PET-OMAD, Reuss's bound at 300 K (on a structure that the potential relaxed and DFT didn't) predicts that hexagonal Bi$_{2}$CoHf$_{6}$ (#189) has a Reuss bulk modulus at 300 K by a learned potential of 88 GPa.